Computed values

* F4N2Sn [P-1]: r²SCAN+rVV10 valence-band separation E_v1 − E_v2 0.26 eV
* cubic sodium tungsten bronze (NaO3W): r²SCAN+U L* value 85, a* -10, yellowness (b*) 67, C* 68
* CaIn5Ir2 [Immm]: r2SCAN meta-GGA Bader partial charge averaged over Ca sites 1.45 e, Bader partial charge averaged over Ir sites -1.43 e, Bader partial charge averaged over In sites 0.28 e
* Cl10Cs3NRe2 [I4/mmm]: r²SCAN+rVV10 valence-band hole effective mass within the ab plane 33 m_e, hole effective mass along c 11 m_e
* Al3AuCoNiZr3 [P-6]: r2SCAN meta-GGA compression modulus 141 GPa
* K3PaSn2O6 [P-3m1]: r2SCAN meta-GGA Bader partial charge averaged over K sites 0.83 e, Bader partial charge averaged over Pa sites 2.95 e, Bader partial charge averaged over Sn sites 1.24 e, Bader partial charge averaged over O sites -1.32 e
* Br8CaNa2Np [P2/m]: r²SCAN+U maximum spin moment within an atomic sphere 2.99 μB
* CuMg2Pd6 [P42/mnm]: r2SCAN meta-GGA zz component of the Mg electric-field-gradient tensor in its principal axis system 0.25 ×10²¹ V/m², EFG asymmetry parameter η at the Mg site 0.82, abs(C_Q) for Mg 1.19 MHz, highest zero-field quadrupole resonance frequency of the Mg nuclei 0.325 MHz, zz component of the Cu electric-field-gradient tensor in its principal axis system 1.50 ×10²¹ V/m², EFG asymmetry parameter η at the Cu site 0.77
* Cl2F4K2Rh [I4/mmm]: r2SCAN meta-GGA first-neighbor distance r(Rh–F) 1.91 Å, first-neighbor distance r(Rh–Cl) 2.33 Å, first-neighbor distance r(K–F) 3.13 Å
* Ba2Co2O6Pa [R-3m]: r²SCAN+U abs(C_Q) for Co 12.9 MHz, highest zero-field quadrupole resonance frequency of the Co nuclei 2.75 MHz, zz component of the O electric-field-gradient tensor in its principal axis system 1.68 ×10²¹ V/m², EFG asymmetry parameter η at the O site 0.77, abs(C_Q) for O 1.04 MHz, highest zero-field quadrupole resonance frequency of the O nuclei 0.286 MHz
* Hf2Co2Pd [P4/mbm]: r2SCAN meta-GGA total magnetic moment per atom 0.00 μB/atom
* Cl6Cs2FeK [Fm-3m]: r²SCAN+U+rVV10 total magnetic moment per atom 0.00 μB/atom
* Co6Fe [I4/mmm]: r2SCAN meta-GGA L* value 75, a* -2, yellowness (b*) -5, C* 5
* Ce4FeO10 [P2/c]: r²SCAN+U hull distance 124 meV atom⁻¹, crystallographic density D_x 6.77 g cm⁻³
* HfMnV [Amm2]: r2SCAN meta-GGA electronic DOS at the Fermi energy 0.92 per eV per atom
* BaSSeSn [P63mc]: r²SCAN+rVV10 shifted to the HSE06 gap static refractive index n(0) 2.95, high-frequency relative permittivity 8.69, n(589 nm) 3.56, long-wavelength birefringence 0.383, birefringence (λ = 589 nm) 0.659, photon energy hν at the 1 per micron onset of direct absorption 1.45 eV
* Rh5SiZr2 [Pbam]: r2SCAN meta-GGA volume-normalized absorption cross section of a small nanosphere in water (400–700 nm) 8.5 μm²/μm³, volume-normalized absorption cross section of a small nanosphere in water (700–1350 nm) 3.4 μm²/μm³
* Na3S3Si [P21/c]: r²SCAN shifted to the HSE06 gap photon energy hν at the 1 per micron onset of direct absorption 4.35 eV, calculated E_onset − E_g 0.41 eV, photon energy hν at the 10 per micron onset of direct absorption 4.49 eV, α_dir(589 nm) 0.00 per μm, ideal solar cell efficiency for a 0.5 μm thick absorber with direct absorption only 0.0 %
* MgNi9V2 [P4/mmm]: r2SCAN meta-GGA total magnetic moment per atom 0.00 μB/atom
* TlGeS2 [Pnma]: r²SCAN+rVV10 average electron effective mass 0.52 m_e
* Hf3Rh2Si3 [Cmcm]: r2SCAN meta-GGA first-neighbor distance r(Rh–Si) 2.36 Å, first-neighbor distance r(Hf–Si) 2.71 Å
* AuCu2Y2 [P4/mbm]: r2SCAN meta-GGA unscreened intraband plasma energy 4.32 eV, smallest principal value of unscreened ħω_p 4.09 eV, lowest plasmon frequency 10.80 eV, plasmonic quality factor −ε_1/ε_2 at 633 nm 0.66, total solar absorptance of an opaque surface 38 %, T_vis of a 10 nm film 41 %
* RbKMg2P2 [P4mm]: r²SCAN+rVV10 hull distance 4 meV atom⁻¹, cohesive energy E_c 2.88 eV per atom, crystallographic density D_x 2.55 g cm⁻³
* Bi2CaO6Ti [R3]: r²SCAN shifted to the HSE06 gap photon energy hν at the 1 per micron onset of direct absorption 4.16 eV, calculated E_onset − E_g 0.06 eV, photon energy hν at the 10 per micron onset of direct absorption 4.17 eV, α_dir(589 nm) 0.00 per μm, ideal solar cell efficiency for a 0.5 μm thick absorber with direct absorption only 0.0 %